DFT results

## Mo(110) (clean surface), reaction [C7H15F3NSi]* + MoCl5 → Cl* + [C7H15F3NSi]MoCl4* at a full inhibitor layer of (dimethylamino)dimethyl(3,3,3-trifluoropropyl)silane (bound by SiMe2(C2H4CF3)(NMe2) → SiC7H15NF3* + ½ H2; 2.0 per nm²), 1.54 nm² supercell, gas pressure 10 Pa
transition-state theory on optB88-vdW//r²SCAN+rVV10 results
remark: not checked against measurements; from a constrained structure, not a true saddle; the adsorbed precursor is ionized, so this holds only at about one per cell; the top may be a constrained point on the way into the layer; with estimated vibrations
kB T² d ln k/dT for the reaction from the adsorbed state at 400 °C: 0.66 eV
log10 k_fwd (k_fwd in s⁻¹, adsorbed reactant) at 400 °C: 7.3

## amorphous SiO2 with 4.1 OH per nm², MoO2Cl2 adsorbed on a full inhibitor layer of (dimethylamino)dimethyl(3,3,3-trifluoropropyl)silane (bound by SiMe2(C2H4CF3)(NMe2) + H* → SiC5H10F3* + C2H7N; 2.1 per nm²), less one molecule per cell,, 1.45 nm² cell, gas at 10 Pa
transition-state theory on r²SCAN+rVV10 results
remark: not checked against measurements; one patch of a glass that a learned potential made; the slab has a lower form; with estimated vibrations
log10(equilibrium coverage) of the molecularly adsorbed species at 400 °C, as a fraction of sites and with reactions neglected: -8.9